Simulation summary

- orthorhombic CuNiV₂Si₂ (space group Pmc2₁, No. 26): DFT (r2SCAN) D_calc 6.24 g/cm3, energy relative to competing phases 35 meV atom⁻¹, cohesive energy of the solid 5.00 eV atom⁻¹, DOS at the Fermi level 0.53 per eV per atom